DFT results

| Formula | Space group | Functional | Average volume per atom [Å^3/atom] |
|---|---|---|---|
| Rb4BeP2 | R-3m, rhombohedral | r²SCAN+D3(BJ)-ATM | 35.5 |